WC run on InN in P6̄m2 finished: DOS near EF (about ±0.2 eV) = 0.247 states/eV per atom, avg. Fermi velocity vF = 3.690 10⁵ m/s
GGA-PBEsol run on delta′-Ti₂N, -3% biaxial strain in the (100) plane, other dimensions held finished: DOS near EF (about ±0.2 eV) = 0.430 states/eV per atom, energy relative to the unstrained structure = 34.31 meV/atom, direction-averaged in-plane stress σip (positive for tension) = -15.94 GPa